crystal & space group & system & theory & remark & result \\
\hline
SrCaAg(100) surface & I4mm & 7.6 Å thick film & DFT (r2SCAN) & doubtful: the cells may differ in a second way, such as a distortion that only some of them made, so their differences needn't come from the stated change & density of states within about 0.2 eV of the Fermi level 0.777 states/eV per atom \\
BaNiRuGe$_2$ & I$\bar{4}$m2 & - & BEEF-vdW & - & density of states within about 0.2 eV of the Fermi level 0.335 states/eV per atom \\
Zr$_3$NbBi & - & film, in (001) orientation,, thickness ≈ 11 Å, indices referred to the ordered cell, Sn substituted for the outermost Bi & hybrid DFT (HSE06) & - & density of states within about 0.2 eV of the Fermi level 1.055 states/eV per atom \\
Zr$_2$Co$_2$Sn(100) surface & Cmmm & 7.8 Å thick film & DFT (PBEsol) & - & density of states within about 0.2 eV of the Fermi level 0.782 states/eV per atom \\
MgNi4P2 & R-3m & (11-20) surface, 3.8 Å film & DFT (LDA) & - & density of states within about 0.2 eV of the Fermi level 0.584 states/eV per atom \\
BaSr$_4$Ca$_8$(100) surface & C2/m & 6.3 Å thick film & hybrid DFT (HSE06) & - & density of states within about 0.2 eV of the Fermi level 1.026 states/eV per atom \\
Rb$_2$OsCl$_4$Br$_2$(100) surface & I4/mmm & 10.7 Å thick film & DFT (PBEsol) & - & density of states within about 0.2 eV of the Fermi level 0.663 states/eV per atom; spin polarisation near the Fermi level -99.82 %; largest spin moment on one atom 1.342 μB \\
CoAl6Ge2 & P-62m & (10-10) surface, 23.0 Å film & DFT (LDA) & - & density of states within about 0.2 eV of the Fermi level 0.286 states/eV per atom \\
LaIrGe$_2$ & Cmcm & - & DFT (r2SCAN) & - & density of states within about 0.2 eV of the Fermi level 0.490 states/eV per atom \\
ordered CdS$_{0.6}$Se$_{0.4}$ & Immm & - & DFT (PBEsol) & - & density of states within about 0.2 eV of the Fermi level 0.199 states/eV per atom \\
Ti2O3 & - & (11-20) film, about 8 Å thick, with Se for the outermost O & hybrid DFT (HSE06) & - & density of states within about 0.2 eV of the Fermi level 0.373 states/eV per atom \\
AuSnBi$_2$(100) surface & Pmmn & 5.9 Å thick film & DFT (r2SCAN) & doubtful & density of states within about 0.2 eV of the Fermi level 0.486 states/eV per atom \\